Computed values

We ran DD-RSH-CAM on an Ir dopant on an Y site in cubic Y2O3 (Wyckoff 8a site, 6-fold coordinated by O, mean neighbour distance 2.28 Å) (remark: spin-orbit coupling matters here, and is left out; less sure for a partly filled d or f shell; the host's gap may be too wide) and found that its transition level above valence band (0/-1) is 5.38 eV.
We ran DD-r2SCAN on Ni in an interstitial position in monoclinic HfO2 (P21/c, no. 14) (N↑ − N↓ equivalent to 1 μB at q = +1 and 0 μB at q = 0) and found that its transition level above valence band (+1/0) is 5.29 eV and its transition level below conduction band (+1/0) is 1.29 eV.
We ran HISS on an Ag dopant on a Ti site in tetragonal SrTiO3 (N↑ − N↓ equivalent to 1 μB at q = 0 and 2 μB at q = -1) (remark: one charge is never the lowest (negative U); depends on the cell's size; may include a distortion of the host itself; this method missed its lab check) and found that its transition level above valence band (0/-1) is 1.13 eV and its transition level below conduction band (0/-1) is 2.92 eV.
When a Pt dopant on a Ga site in GaAs (most stable configuration of each charge state) is calculated with HSE06 (remark: the spin is unsure), the transition level above valence band (+1/0) is 0.20 eV, the pressure coefficient of the transition level's height above the valence band (+1/0) is 4 meV/GPa and the pressure coefficient of the transition level's depth below the conduction band (+1/0) is 113 meV/GPa.
When a Fe dopant on a Ga site adjacent to a Be dopant on a Ga site in β-Ga2O3 (C2/m, no. 12) (most stable configuration of each charge state) is calculated with DD-r2SCAN (remark: not checked against measurements), the transition level above valence band (0/-1) is 1.67 eV, the pressure coefficient of the transition level's height above the valence band (0/-1) is 1 meV/GPa and the pressure coefficient of the transition level's depth below the conduction band (0/-1) is 43 meV/GPa.
We ran DD-r2SCAN on P on C's site next to interstitial C in 4H-SiC (P63mc) (on the hexagonal site of C, net spin 0 μB at charge +1 and 1 μB at charge 0) (remark: may be a broken-symmetry spin state; it has rearranged away from the named sites) and found that its transition level above valence band (+1/0) is 2.40 eV and its transition level below conduction band (+1/0) is 1.11 eV.
When H in an interstitial position adjacent to an Al dopant on a Si site in beta-Si3N4 (P63/m, no. 176) (total magnetic moment 0 μB for q = 0 and 1 μB for q = -1, metastable configuration at q = -1) is calculated with HISS (remark: one charge is never the lowest (negative U); this method missed its lab check), the transition level above valence band (0/-1) is 6.37 eV and the transition level below conduction band (0/-1) is 0.25 eV.
We ran G₀W₀@r2SCAN + r2SCAN+rVV10 relaxation energies on Re on As's site in monoclinic As2Se3 (P21/c) (on the 4e site with 3 Se neighbours at a mean 2.43 Å) (remark: a lower state may be missing; spin-orbit coupling matters here, and is left out; less sure for a partly filled d or f shell; not converged with the cell's size; not checked against measurements) and found that its transition level above valence band (0/-1) is 1.39 eV.
When a Bi dopant on an Al site in GaAlSb2 (P-4m2, no. 115) (ordered alloy) is calculated with r2SCAN+rVV10 with HSE06 band edges (remark: spin-orbit coupling matters here, and is left out; a charge may not be stable), the transition level above valence band (+2/+1) is 0.17 eV and the transition level below conduction band (+2/+1) is 0.92 eV.
When a Pt dopant on a Hf site in HfZrO4 (P21, no. 4) (ordered alloy) is calculated with r2SCAN with HSE06 band edges (remark: spin-orbit coupling matters here, and is left out; less sure for a partly filled d or f shell; the host's gap may be too narrow), the transition level above valence band (0/-1) is 2.83 eV, the transition level below conduction band (0/-1) is 2.87 eV, the transition level above valence band (-1/-2) is 3.17 eV, the transition level below conduction band (-1/-2) is 2.54 eV, the transition level above valence band (-2/-4) is 3.97 eV and the transition level below conduction band (-2/-4) is 1.74 eV.
We ran HSE06 on Ca on Ti's site in anatase TiO2 (I41/amd) (remark: the host's gap is unsure) and found that its transition level above valence band (+1/0) is 0.98 eV, its transition level below conduction band (+1/0) is 2.69 eV and its transition level above valence band (0/-2) is 1.32 eV.
When Li in an interstitial position in In4AsP3 (P-43m, no. 215) (ordered alloy) is calculated with r2SCAN+rVV10 with HSE06 band edges + a hydrogenic model with r2SCAN's band mass (remark: a lower state may be missing), the transition level above valence band (+1/0) is 1.14 eV and the transition level below conduction band (+1/0) is 0.01 eV.